According to r2SCAN+rVV10, C12H16N6O6 [P21/c] has a mean Bader charge on carbon atoms of 0.62 e, a mean Bader charge on hydrogen atoms of 0.08 e, a mean Bader charge on oxygen atoms of -0.72 e and a mean Bader charge on nitrogen atoms of -0.74 e.